cesium hexaiodostannate(IV) double perovskite
functional: HSEsol
remark: without LO-TO splitting
highest Γ-point phonon frequency: 169 1/cm

rubidium chlorate (No. 160)
functional: r²SCAN+D4
remark: the highest polar mode's
zone-centre transverse optical phonon frequency: 946 1/cm

KInSe2 (C2/c)
functional: MS2
formation enthalpy: -0.94 eV/atom

Pb5(PO4)3Cl (P63/m)
functional: revPBE+D3
remark: of the electrons alone, at long wavelengths
index of refraction: 2.09
linear birefringence: 0.00363
experimental value: refractive index 2.05 (pyromorphite, single crystal, at 589 nm), size of the birefringence 0.008 (pyromorphite, single crystal, at 589 nm)